Q: What does r2SCAN+rVV10 give for the band of the bend of OH bonded to two Zr (the highest in wavenumber of 4 such; one mode per cell) at the reacting site after the step O-H* + MoO2Cl2 → O-MoO2Cl* + HCl on hydroxylated m-ZrO2(001) with 7.5 bridging OH/nm² (simulation cell of 1.1 nm²) (remark: not checked against measurements; the product may have lower forms)?
A: The infrared intensity I⊥ (per cell, field perpendicular to the surface plane) is 0.4 km/mol.

Task: estimate the r²SCAN result for a Zn atom (bonded to 4 O; 2.44 Å from the defect) at interstitial H (charge +1; as a hydroxyl; nearest metals Zn at 2.4 Å, Zn at 2.5 Å, Ga at 2.6 Å, Zn at 2.7 Å and Ga at 3.0 Å) in amorphous Ga-Zn oxide (Ga:Zn = 2:1) (remark: not checked against measurements; a learned potential made the glass; includes a lasting rearrangement of the glass; without the cell's charged background, about 0.2 eV higher per unit of positive charge; with the core hole its sign may differ).
Answer: initial-state ΔBE(Zn 1s) vs. the Zn mean in the defect-free film 0.41 eV and Zn 1s binding energy shift without final-state effects, relative to the same atom in the absence of the defect 0.15 eV

Q: What does HSE06 give for a Ge vacancy defect near the (001) Ge/HfO2 interface (interface 1: upper (001) face of Ge next to HfO2, distance into Ge: 4.7 Å, site coordination: 4 Ge) (remark: one site in one model; this method missed its lab check)?
A: The isotropic 73Ge hyperfine parameter at the most spin-polarized atom in charge state -3 is -177.1 MHz.

Task: estimate the G0W0@ωB97X-D3(BJ)//ωB97X-D3(BJ) result for gaseous SiF2(OEt) (name: ethoxodifluorosilicon) (remark: not checked against measurements).
Answer: EB of occupied level 7 (numbered from the HOMO, degenerate levels grouped) 15.0 eV, EB of occupied level 8 (numbered from the HOMO, degenerate levels grouped) 15.6 eV, EB of occupied level 9 (numbered from the HOMO, degenerate levels grouped) 15.9 eV, EB of occupied level 10 (numbered from the HOMO, degenerate levels grouped) 16.2 eV, EB of occupied level 11 (numbered from the HOMO, degenerate levels grouped) 16.6 eV and EB of occupied level 12 (numbered from the HOMO, degenerate levels grouped) 17.1 eV

Q: What does RPBE give for Cu at the Rh(111)/TaN(0001) coincidence interface with N-terminated WC-type TaN (1.00 nm² of interface per solute atom, surface cell ratio 16:13, relative rotation 13.9°, residual TaN strain 1.5% / 1.5%) (remark: the same calculation in r2SCAN missed its lab check; an idealized interface, with no sites tried inside the TaN; the fracture surfaces are metastable)?
A: The effect of solute on work of separation, per solute atom, Rice-Wang (positive = cohesion-enhancing, negative = embrittling), Rh-side fracture surface carrying the solute is 0.13 eV.

Task: estimate the r2SCAN+rVV10 result for the etch step *Ti + *OH + HF(g) → *Ti-F + H2O(g) (HF turning OH into H2O, with its F going to Ti) on hydroxylated tetragonal SrTiO3 (001), SrO termination, with bridging OH (shared by two Sr) at 3.3 per nm² and lattice OH at 3.3 per nm² (cell area 1.21 nm²) (remark: the surface is metastable, as it has a lower form).
Answer: bond distance of the new Ti–F bond in the final state 2.12 Å

Q: What does PBEsol + Landauer transport give for Co substituting for Ru at the Σ5 (210)[001] symmetric tilt grain boundary in CsCl-type RuAl (0.84 solute atoms per nm²) (remark: the same calculation in r2SCAN missed its lab check on pure metals' clean boundaries; what a magnetic solute adds depends strongly on the functional; may not be converged)?
A: The spin-resolved specific resistance (spin up) is 3.68 fΩ m² and the RA of the spin-down channel alone is 3.63 fΩ m².

Task: estimate the r2SCAN+rVV10 result for adsorbed Si2H6 on bare Al(111) (molecularly adsorbed at 0.91 per nm²).
Answer: E_def(surface) 0.00 eV, adsorbate contribution to the deformation energy 0.02 eV, adsorbate-surface interaction energy relative to the deformed fragments -0.31 eV and ΔEc,nl on adsorption (nonlocal dispersion term) -0.20 eV

Task: estimate the HSE06 result for Os on Zn's site in wurtzite ZnO [P63mc] (net spin 2 μB at charge +2 and 3 μB at charge +1, in a metastable form at charge +2) (remark: a lower electronic state was found; the spin is unsure; from an extrapolated curve; such values missed their lab check).
Answer: Franck–Condon shift dFC in charge state +1, from the geometry of charge state +2 1.32 eV and Huang–Rhys factor in charge state +1, starting from the geometry of charge state +2 54

Q: What does rev-vdW-DF2 give for an ordered monolayer of the thiol C11H22S (R-SH → RS* + ½ H2, R = undec-10-enyl) on bare (111)-oriented silver surface (remark: not checked against measurements; without the metal adatoms that real thiolates bind; a small difference, which magnifies errors)?
A: The ΔE per added molecule (3.97 → 4.63 molecules/nm², ΔE < 0 favorable) is -1.6 eV and the ΔE per added molecule (4.63 → 5.56 molecules/nm², ΔE < 0 favorable) is -0.9 eV.

Q: What does r2SCAN+rVV10 give for HBr adsorbed on GaN(0001), with H on three in four of the top Ga atoms (coverage 0.95 per nm², reacted: split into Br (on Ga) and H2 (with H from the surface, unbound), 1 Br-H bond opened) (remark: not checked against measurements; the slab has an unscreened polarization field; other products may be lower)?
A: The ΔE_ads, reactive, from the gas phase (exothermic < 0) is -1.57 eV.

Task: estimate the r²SCAN result for a Si dangling bond (backed by two Si and one Ge, a centre of the Pb family) with added SH near the interface of SiO2 on Si0.75Ge0.25(001) strained to Si (0.9 Å into the Si0.75Ge0.25 from interface 1) (remark: one site in one model; the site was built around H, so may be tight; a lower structure may be missing; its depth differs with its charge; not checked against measurements).
Answer: binding energy (positive if bound) relative to a free SH radical, charge 0 before and after 3.01 eV, SH removal energy to a free SH radical with EF at the Si0.75Ge0.25 valence-band maximum 3.01 eV, binding energy (positive if bound) relative to a free SH radical, Fermi level at mid-gap of Si0.75Ge0.25 3.01 eV and SH binding energy (positive = bound), free-radical reference, Fermi level at the bottom of the Si0.75Ge0.25 conduction band 2.78 eV

Task: estimate the HSE06 ΔSCF result for an In atom (bonded to 2 O at 2.06 to 2.32 Å and 2 P at 2.52 to 2.55 Å; 2.6 Å from the defect's centre; 0.8 Å into the InP from the interface) at interstitial H (charge +1; at the interface) in a stack of HfO2/In-terminated InP(001) (remark: atoms' shifts narrowly missed their lab check; one small model of the interface).
Answer: change in the same atom's In 3d binding energy on introducing the defect 0.38 eV

Q: What does r²SCAN give for the V_Ni–N complex in Ni3Al [Pm-3m] (N coordinated by 5 Ni) (remark: run without spin, though r2SCAN would give the crystal moments)?
A: The N Bader charge is -1.00 e and the Bader atomic volume of nitrogen is 8.4 Å^3.

Q: What does ωB97X-D3(BJ) give for the reactant-complex minimum on the gas-phase potential energy surface for the oxidative addition RhCl(CO) + SiHCl3 → RhH(SiCl3)Cl(CO) (2S+1 = 3)?
A: The distance between the Si and H atoms whose bond is broken in the reaction is 1.46 Å, the Si-H Mayer bond order (bond broken by the reaction) is 0.95, the Rh–Si separation for the bond created by the reaction is 3.19 Å, the Mayer bond order for the rhodium–silicon bond established in the course of the reaction is 0.04, the Rh–H separation for the bond created by the reaction is 3.75 Å and the Mayer bond order for the rhodium–hydrogen bond established in the course of the reaction is 0.00.

Q: What does r2SCAN+rVV10//rev-vdW-DF2 give for adsorbed SiH2Cl on the Co/Si-terminated (100) surface of CoSi at a cyclopentadienyl precoverage of 1.9 nm⁻² (A = 1.56 nm²) (remark: the same calculation in rev-vdW-DF2 missed its lab check on clean surfaces; the slab's lower magnetic state isn't used; the clean surface's cell may differ in width)?
A: The change in adsorption energy relative to the clean surface (positive = weaker binding) is 0.00 eV.

Task: estimate the LAK on r2SCAN geometries result for an O atom (bonded to 2 In and 1 Zn; 3.34 Å from the defect) at an O vacancy (charge +2; the missing O was bonded to 2 In and 1 Zn; nearest metals In at 2.3 Å, Zn at 2.4 Å, In at 2.6 Å, Zn at 2.9 Å and In at 3.1 Å) in amorphous multicomponent oxide with In, Ga and Zn cations in a mole ratio of 4:1:1 (remark: such values missed their lab check; a learned potential made the glass).
Answer: ¹⁷O quadrupole coupling constant (C_Q) 5.47 MHz

Q: What does r2SCAN+rVV10 give for a loss peak (mostly the Ge-H stretch of GeH bonded to three Ge; the higher in wavenumber of 2 such) in the infrared difference spectrum (after less before, reacting groups only, field normal to the surface, 20 cm-1 line width) of the step BH3(g) → BH2* + H* (at two bonded surface atoms (bare Ge and bare Ge)) on otherwise hydrogen-covered germanium (110) face (simulation cell of 1.4 nm²) (remark: the product may have lower forms)?
A: The harmonic wavenumber is 2038 1/cm.

Task: estimate the rev-vdW-DF2 result for an ordered monolayer of the carboxylic acid C7H5F9O2 (R-COOH → RCOO* + ½ H2, R = 1H,1H,2H,2H-perfluorohexyl) on unmodified TiN (100) surface (packing density 3.74 molecules/nm², 2 per supercell).
Answer: total number of gauche linkages in the tails 0 per cell, average number of bonds to the surface 2 per molecule and average length of the bonds between the molecule's oxygen and surface titanium 2.08 Å

Task: estimate the r²SCAN result for an O atom (bonded to 4 In at 2.15 to 2.33 Å) in amorphous In-Ga mixed oxide with a molar In-to-Ga ratio of 3:1 (sample 7, generated by quenching, no defect introduced) (remark: such values missed their lab check; a learned potential made the glass; the sign means little, as η is near 1).
Answer: ¹⁷O quadrupole coupling constant (C_Q) 1.62 MHz and electric-field-gradient (EFG) asymmetry η 0.95

Q: What does r²SCAN give for migration of the Cr interstitial in ZrB2 [P6/mmm] (remark: not checked against measurements)?
A: The 3D migration barrier is 1.53 eV, the energy of the true interstitial relative to the lowest-energy configuration, in which it occupies a host site is 0.52 eV and the Em for the direct interstitial mechanism, solute never residing on a host site is 1.02 eV.

Q: What does ωB97M-V//r2SCAN+rVV10 give for SiHCl3 on fluorinated r-TiO2(110) with terminal and bridging F densities of 5.2 and 5.2 nm⁻² (molecularly adsorbed at 0.87 per nm²) (remark: not checked against measurements; depends on the slab's thickness; the surface is metastable, as it has a lower form; at best metastable, as a reacted form is lower in r2SCAN+rVV10)?
A: The electronic adsorption energy ΔE_ads, exothermic negative is -0.39 eV.

Q: What does r2SCAN + T-matrix and Boltzmann transport give for the La_In defect in zinc-blende InAs (neutral charge state) (remark: this method missed its lab check; the host's gap nearly or wholly closes in this functional)?
A: The κph (T = 300 K, n_def = 1 × 10¹⁷ cm⁻³) is 24.0 W/m·K, the κL at room temperature with 1 × 10¹⁸ defects/cm³ is 22.5 W/m·K, the phononic thermal conductivity at room temperature with 1 × 10¹⁹ defects per cubic centimetre is 17.3 W/m·K, the lattice contribution to the thermal conductivity at room temperature with 1 × 10²⁰ defects per cm³ is 10.0 W/m·K and the lattice thermal conductivity (LTC) with 1 × 10^21 defects/cm^3 at room temperature is 4.74 W/m·K.

Q: What does r2SCAN+rVV10//rev-vdW-DF2 give for adsorbed MoI4 on the Si-terminated tetragonal-phase MoSi2(112) slab with a preadsorbed CH3 coverage of 6.5 nm⁻² (A = 1.24 nm²) (remark: the same calculation in rev-vdW-DF2 missed its lab check on clean surfaces; the surface itself rearranges; an adsorbed state may be short-lived; it may split as it lands; the layer has a lower arrangement that the search missed; may include a further rebuilding of the surface; it binds differently on the clean surface)?
A: The change in adsorption energy relative to the clean surface (positive = weaker binding) is 2.96 eV.